Computed values

1. reactant complex of the gas-phase protolysis TaH3Cp2 + HBr → TaH3CpBr + CpH, S = 0: ωB97X-D3(BJ) interatomic distance R(Ta-C) for the bond cleaved during the reaction 2.38 Å, Mayer bond index of the Ta-C bond that the reaction cleaves 2.06, interatomic distance R(H-Br) for the bond cleaved during the reaction 1.48 Å, Mayer bond index of the H-Br bond that the reaction cleaves 0.81, d(Ta–Br) for the bond formed by the reaction 4.11 Å, Mayer bond order of the Ta–Br bond formed in the reaction 0.08
2. ligand redistribution TaH2(CH3)Cl2(g) + AlH3(g) → TaH3Cl2(g) + AlH2(CH3)(g): ωB97X-D3(BJ) Ta–C bond distance (reacting bond, first reactant) 2.12 Å, Ta–C Mayer bond order in the first reactant (reacting bond) 1.11, Ta Hirshfeld charge (first reactant) 0.59 e, r(Al-H) for the reacting bond of reactant 2 1.59 Å, Mayer bond order of the reacting Al-H bond in the second reactant 0.95, net atomic charge of Al in the second reactant from Hirshfeld analysis 0.49 e
3. the transition state of the gas-phase protolysis Ta(CH3)2Cl2F + HF → Ta(CH3)Cl2F2 + CH4, singlet path: ωB97X-D3(BJ) breaking tantalum–carbon bond distance 2.32 Å, Mayer bond index of the breaking Ta···C bond 0.75, breaking hydrogen–fluorine bond distance 1.08 Å, Mayer bond index of the breaking H···F bond 0.57, distance between the Ta and F atoms of the bond being made 2.26 Å, Mayer's bond order for the nascent tantalum-fluorine bond 0.36